First-principles data

Crystal; Symmetry; System; observed; Theory; Remark; Result
CuBSeS; I212121; (101) surface; -; r²SCAN; -; surface energy 0.48 J/m²
CaLiSb; #62; temperature: 300; -; Boltzmann equation in the hybrid HSE06; -; "mean lattice thermal conductivity at 300 K by the Boltzmann equation in HSE06 3.69 W/(m K); lattice thermal conductivity in its worst direction at 300 K by the Boltzmann equation in HSE06 2.77 W/(m K); ratio of the best direction's lattice thermal conductivity to the worst's at 300 K by the Boltzmann equation in HSE06 1.53; mean width of the phonons, as a share of their frequency, at 300 K by the Boltzmann equation in HSE06 1.76 %; share of the lattice thermal conductivity that is tunnelling between modes at 300 K by the Boltzmann equation in HSE06 2.98 %"
MnCa6N5; #193; -; -; r²SCAN; -; energy of formation -1.02 eV per atom
AlCo2; #123; -; -; r²SCAN; -; energy of formation -0.32 eV per atom
C14H12N4S2F2; #2; -; -; HSE06+D3; -; calculated band gap 3.90 eV
Bi3CuTi5; #193; -; -; r²SCAN; -; net moment 0.00 μB per atom
rock-salt magnesium selenide; #225; -; MgSe (phase not stated): cohesive energy = 3.43 eV per atom (heats of formation); AFQMC on cohesion (with the RPA's size correction); -; "cohesive energy by AFQMC 3.59 eV per atom; share of the cohesive energy that comes from correlation 33.9 %"
Fe7Mn6; #12; -; -; r²SCAN; -; volume 12.6 Å³ per atom
PtSnTe; P213; -; -; HSE06; -; calculated least direct gap 0.52 eV
CaAl2Si2-type BaMg2As2; P-3m1; -; -; HSE06; -; "calculated least direct gap 2.17 eV; density 4.13 g/cm³; energy above competing phases -123 meV/atom"
spinel zinc indate(210); -; -; -; r²SCAN; -; surface energy 1.34 J/m²
Rh3FeSr6O12; #155; -; -; derived from the RPA on the spins' coupling (on r2SCAN+U's orbitals); too small to rank the orders; lead of the best antiparallel order over parallel spins by the RPA -0.1 meV per magnetic atom